[DFT-PBEsol] tetragonal Sc4GeSe3 in I4/mmm, neutral point defect V(Ge), 32-atom cell: density of states N(E) averaged over approximately E_F ± 0.4 eV = 0.503 states/eV per atom
[hybrid DFT (HSE06)] Ta3Mo5 in P4/mmm, W substituting for Mo (next to 2 Mo and 6 Ta), 1 in 20: density of states N(E) averaged over approximately E_F ± 0.4 eV = 0.462 states/eV per atom